We ran r2SCAN ΔSCF on r2SCAN+rVV10 geometries on a C atom (in CH3AlCl; bonded to 3 H and Al) of reacted AlMe2Cl (split into CH3AlCl (on Si) and CH3 (on Si)) on clean Si(111) 2×2, adatom/rest-atom reconstructed (coverage 0.65 per nm²) (remark: its lab check passed, but had no case like this; the real surface's full reconstruction is left out; other products may be lower) and found that its C 1s BE (vs. E_vac of the adsorbate-free surface, one-point calibration to experiment) is 288.51 eV.
When Sb_{Ga} in zinc-blende GaAs (net spin 1 μB at charge +1 and 0 μB at charge 0) is calculated with HISS (remark: such values missed their lab check), the classical (Franck-Condon) emission energy for radiative electron capture at charge +1 is 0.22 eV, the vertical excitation energy from the defect level to the CBM, initial charge state 0 is 0.55 eV, the Eem for hole capture at q = 0 (vertical, if radiative) is 1.17 eV and the E_abs for hole photoemission to the valence band from q = +1 (vertical) is 1.49 eV.
When an O atom (bonded to 1 In and 2 Ga; 2.54 Å from the defect) at interstitial H (charge -1; as a hydroxyl; nearest metals Ga at 2.5 Å, Ga at 2.5 Å, Ga at 2.6 Å, Ga at 2.6 Å and Ga at 3.0 Å) in amorphous indium gallium oxide with an atomic In:Ga ratio of 1:5 is calculated with r2SCAN meta-GGA (remark: not checked against measurements; a learned potential made the glass; metals trap two of the electrons, and in HSE06 such forms are almost never as stable as charge +1; without the cell's charged background, about 0.2 eV higher per unit of positive charge; with the core hole its sign may differ), the O 1s BE shift (initial state only) vs. mean O BE of the defect-free film is -0.07 eV and the change in the atom's initial-state O 1s binding energy on introducing the defect is -0.35 eV.
When gaseous Co(acac)(CO) (name: (acetylacetonato)(carbonyl)cobalt) is calculated with G0W0@ωB97X-D3(BJ)//ωB97X-D3(BJ) (remark: not checked against measurements), the EB of occupied level 25 (numbered from the HOMO, degenerate levels grouped) is 15.9 eV, the EB of occupied level 26 (numbered from the HOMO, degenerate levels grouped) is 16.1 eV, the EB of occupied level 27 (numbered from the HOMO, degenerate levels grouped) is 16.2 eV, the EB of occupied level 28 (numbered from the HOMO, degenerate levels grouped) is 16.4 eV, the EB of occupied level 29 (numbered from the HOMO, degenerate levels grouped) is 17.6 eV and the EB of occupied level 30 (numbered from the HOMO, degenerate levels grouped) is 19.1 eV.
When a Hf atom (bonded to 7 O at 2.00 to 2.80 Å; 4.0 Å from the defect's centre; 1.5 Å into the monoclinic HfO2 from the interface) at an O vacancy with added N (charge +3; 0.6 Å into the amorphous SiO2 from the interface) in a stack of m-HfO2(001) on a-SiO2 is calculated with HSE06 ΔSCF (remark: atoms' shifts narrowly missed their lab check; one small model of the interface; includes a wider rearrangement of the stack; atoms move off their sites; the atoms were relaxed in a higher electronic state; the frozen core made Hf's shifts 21% too large in test molecules), the Hf 4f core-level shift relative to the same atom in the defect-free structure is 0.94 eV.
We ran r2SCAN on HSE06 geometries on Al on B's site next to Al on B's site in h-BN (P63/mmc) (at the measured lattice, charge +1, spin 1/2, about C2 symmetry, nucleus: B with 3 N at 1.43 to 1.45 Å, 3.7 Å from the atom with the most spin, mean of 2 alike) and found that its e²qQ/h for ¹¹B is 3.78 MHz and its atomic spin population (Voronoi partitioning) is 0.001 electrons.
When the transfer of one hydrogen atom from H2O* to the surface, leaving OH*, on Rh(211) initially covered with 1.7 EtCp groups/nm² (1.78 nm² cell) is calculated with harmonic transition-state theory on RPBE//rev-vdW-DF2 (remark: any barrier to entering the layer is left out), the log10 of the reactive sticking coefficient at 300 °C, neglecting site blocking by the layer is -8.1.
When a β-Ga2O3(-201) slab in vacuum (6 cation layers, bulk space group C2/m) (indexed on a 12.2 × 3.0 × 5.8 Å cell, 2×1 cell, with 2 × (O added as a peroxide) on each face per 45 Å² cell) is calculated with r2SCAN+rVV10 (remark: not checked against measurements), the average bond distance in metal layer 1 counting inward from the surface (mean of top and bottom) is 1.915 angstrom, the average bond distance in metal layer 2 counting inward from the surface (mean of top and bottom) is 1.891 angstrom and the average bond distance in metal layer 3 counting inward from the surface (mean of top and bottom) is 1.933 angstrom.
When the reaction Cu(acac)2* → Cu(CH3C(O)CHC(CH2)O)(acac)* + H* on Al-terminated θ-CuAl2(001) precovered with 2.7 CH3CH(CH2)CH3 per nm² (1.83 nm² cell, acac: acetylacetonate) is calculated with harmonic transition-state theory on RPBE//rev-vdW-DF2 (remark: the surface itself rearranges; the layer rearranges into a higher form than its reference, and a lower one may exist; it may split as it lands; the search may have missed a lower arrangement of the layer; may be too fast, as any rise to the separated fragments isn't counted), the log10 k_fwd (s⁻¹) at 200 °C is -0.8, the log10 k_fwd (s⁻¹) at 300 °C is 1.4 and the log10 k_fwd (s⁻¹) at 400 °C is 2.9.
We ran PBEsol + harmonic transition-state theory on rescaled r2SCAN geometries and vibrations on N hopping between interstitial positions in RuO2 (P42/mnm) (at rest N takes a site of O and pushes that atom out, under 1 bar of N2, as if the solution stayed dilute and no compound formed) (remark: not checked against measurements; run without spin, though r2SCAN would give the crystal moments) and found that its log₁₀[Φ/(atoms m⁻¹ s⁻¹)] at 100 °C is -47.7, its log₁₀[Φ/(atoms m⁻¹ s⁻¹)] at 400 °C is -18.2 and its log₁₀[Φ/(atoms m⁻¹ s⁻¹)] at 800 °C is -4.5.
When the etch step CHF3(g) → CHF2 (on 1 Ge) + F (on 1 Si) (CHF3 breaking its C-F bond) on bare Si0.5Ge0.5(100), with buckled dimers (p(2×2)) (1.22 nm² cell) is calculated with r2SCAN+rVV10 (remark: one random arrangement of the alloy), the scissile F–C bond length in the transition structure is 1.84 angstrom and the lower bound on the magnitude of the TS imaginary frequency is 412 cm^-1.
When the surface reaction CH3CH2CH2CH_ads → CH3CH2CH2C_ads + H_ads on single-crystal Ir(100) is calculated with harmonic transition-state theory on rev-vdW-DF2 (remark: this method missed its lab check on barriers), the log10 k_fwd (s⁻¹) at 200 °C is 12.2, the log10 k_fwd (s⁻¹) at 300 °C is 12.3, the log10 k_fwd (s⁻¹) at 400 °C is 12.3 and the log10 of the reverse rate constant in s⁻¹ at 300 °C, per site at unit coverages is 4.0.
When one impact of a neutral 50 eV Ar atom on (0001) surface of α-quartz SiO2 with 9.7 geminal silanols per nm², after 9.7 OH/nm² have been substituted by Cl (incident along the normal, aimed at a point 0.1 Å from the highest Si atom, on a line that passes 1.31 Å from Cl 1.5 Å above the top and 0.10 Å from Si at the top, slab at 0 K) is calculated with RPBE on r2SCAN geometries (remark: not checked against measurements; one trajectory, not a mean), the ΔE from the pre-impact slab and free projectile to the relaxed slab and everything that left it, at rest is 8.05 eV.
When polar orthorhombic ZrO2 (No. 29) with 3.12% of the anions replaced by C and 3.12% of the O sites vacant to balance charge (stress-free, Zr32C2O60 cell, single domain, axis 1 the long one and 3 along the polarization as counted from fluorite) is calculated with HSE06 hybrid DFT (remark: not checked against measurements), the C44 is 75 GPa, the C55 is 70 GPa and the C66 is 100 GPa.
When the Ca_{Ga}–Cd_{Ga} center in alpha-GaN (charge -1, spin 1/2, about Cs symmetry, nucleus: Cd with 4 N at 2.15 to 2.18 Å, part of the defect, 2.18 Å from the atom with the most spin) is calculated with HSE06 hybrid DFT, the atomic spin population (Voronoi partitioning) is 0.016 electrons, the integrated s spin density inside the atomic PAW sphere is -0.007 electrons, the Nd↑ − Nd↓ in the atom's PAW sphere is 0.025 electrons and the Nf↑ − Nf↓ in the atom's PAW sphere is 0.002 electrons.
When the reaction Zr(HCOO)3* + F* → Zr vacancy + ZrF(HCOO)3(g) at a top Zr atom (originally bonded to 6 F; already out on the surface, 6.4 Å from its lattice site) on fluorinated monoclinic ZrO2(-111), with 18.0 F per nm² (in a rebuilt form of the surface, 1.33 nm² cell) is calculated with rev-vdW-DF2//r2SCAN+rVV10 (remark: not checked against measurements; includes a rearrangement of the surface; the surface has many rebuilt forms, and lower ones may exist; the surface is metastable, as it has a lower form), the etch product desorption energy is 2.96 eV.
We ran rev-vdW-DF2 on subsurface interstitial O under the Pt(111) surface (the most weakly bound atom of an adsorbed layer of 14.8 O atoms/nm² (7 per cell), with the others left on the surface, most stable site up to 2.15 Å deep) (remark: a host atom moved far off its site; metastable, as a structure with a displaced host atom lies lower) and found that its lowest of the three O normal-mode frequencies in a rigid host is 436 cm^-1, its vibrational wavenumber of O in the frozen host (intermediate mode of three) is 620 cm^-1 and its wavenumber ν̃ of the highest of three localised oxygen vibrations in a static lattice is 659 cm^-1.
When the reaction O(surface) + F2(g) → 2 F(surface) + 1/2 O2(g) on fluorinated anatase TiO2(001) slab with 4.7 terminal F nm⁻², in which 3.1 O nm⁻² have been exchanged, each for 2 F (1.28 nm² cell) is calculated with r2SCAN+rVV10 (remark: not checked against measurements; a rebuilt layer, which a real surface needn't reach), the mean ΔE_rxn from zero up to this coverage is -4.67 eV.
We ran RPBE on Zn_4/TiC(100) (clean surface) (lowest form found, unreacted with the surface) (remark: the same calculation in r2SCAN+rVV10 missed its lab check) and found that its island binding energy per atom with respect to well-separated adatoms (> 0 if bound) is 0.37 eV, its reaction energy for cluster(N) → cluster(N−1) + isolated adatom, all adsorbed is 0.65 eV, its formation energy per atom relative to the bulk metal is 0.33 eV, its average binding energy per atom of the supported cluster, free-atom reference (positive = bound) is 0.42 eV and its E_2 + E_2 − EN (adsorbed clusters, N the total number of atoms) is 1.19 eV.
We ran r2SCAN meta-GGA on In_{Zn} in cubic ZnTe (charge +1) and found that its In–Te distance to the 4 nearest Te neighbors is 2.80 angstrom and its force constant k of the In–Te stretch (4 nearest Te atoms) is 5.0 eV/Å².
We ran rev-vdW-DF2 on the band of the antisymmetric C-H stretch of CH3 bonded to N (the lower in wavenumber of 2 such; 9 modes per cell) at the reacting site after the step S-H* + Hf(NMe2)4 → S-Hf(NMe2)3* + HNMe2 on dimerized Ge(100)-(2×1) slab with one Ge–SH and one Ge–H bond per dimer (all Ge–SH on the same side of the row) (1.3 nm² cell) (remark: the product may have lower forms) and found that its intensity-weighted mean harmonic frequency is 2915 cm^-1.
When the second intermediate in the aqueous cleavage of the B-O bond of B(OH)2-OSi(OH)3 (a cluster model of borosilicate glass) by acid hydrolysis with H3O⁺ (6 further explicit waters, etchant at 1 mol/L, associative path; at this point: adduct) is calculated with B3LYP-D4/C-PCM, the B–O distance to the leaving group is 1.561 angstrom.
When the band of the O-H stretch of hydrogen-bonded OH bonded to Hf and two La (one mode per cell) at the reacting site before the step O-H* + O-HfCl3* → (O)2HfCl2* + HCl (earlier: HfCl4 binds at O-H and loses Cl as HCl) on hydroxylated hexagonal La2O3(0001) at a coverage of 10.0 OH per nm² (1.2 nm² cell) is calculated with r2SCAN+rVV10 (remark: such values missed their lab check in r2SCAN+rVV10; one of several forms of this termination), the harm. freq. is 3609 cm^-1 and the harmonic frequency of the deuterated isotopologue (D replacing H) is 2627 cm^-1.
When the reaction SiH3N(CH3)2* → SiH2N(CH3)2* + H* on Ni/Si-terminated NiSi(111) precovered with 1.9 (Cp) per nm² (1.54 nm² cell) is calculated with RPBE//rev-vdW-DF2 (remark: an adsorbed state may be short-lived; the saddle has no imaginary mode on a rigid slab; the saddle is mainly another motion than the bond's breaking; the reactant is unbound in this method, so this means little), the Ea from the adsorbed reactant is 0.17 eV.